Simulation summary

At the r²SCAN level, the Σ11 (77-1)/(-5-57)[1-10] asymmetric tilt grain boundary in rock-salt MgO (remark: not checked against measurements) shows a work of separation to the crystal's plain, relaxed faces of 4.48 J/m² and a work of cleaving the perfect crystal on the boundary's planes of 6.95 J/m².

According to r²SCAN, the (33-62) twin–matrix interface in WC-type WC (remark: not checked against measurements) has a work of separation to the crystal's plain, relaxed faces of 4.68 J/m² and a work of cleaving the perfect crystal on the boundary's planes of 8.75 J/m².

At the r²SCAN level, the Σ79 (10 7 3)[-111] symmetric tilt grain boundary in fcc Cu (remark: not checked against measurements) shows a work of separation to the crystal's plain, relaxed faces of 2.78 J/m² and a work of cleaving the perfect crystal on the boundary's planes of 3.76 J/m².

At the r²SCAN level, the Σ79 (11 1 6)[11-2] symmetric tilt grain boundary in bcc Ta (remark: not checked against measurements) shows a work of separation to the crystal's plain, relaxed faces of 3.97 J/m² and a work of cleaving the perfect crystal on the boundary's planes of 5.56 J/m².